Calculated properties

HISS gives the carbon interstitial (C_i) in the vicinity of the SiO2–4H-SiC(11-20) interface (0.9 Å into the amorphous SiO2 from interface 1, bonded to 1 C + 1 O at charge +2, bonded to 1 O at charge -2) (remark: one site in one model; shallow levels aren't counted; includes a wider rearrangement of the stack; the defect moves or rebonds away from this site; its depth differs with its charge) a stable charge state in the p-type limit (EF at the top of the 4H-SiC valence band) of 2 e and an equilibrium charge state at EF = EC in 4H-SiC of -2 e.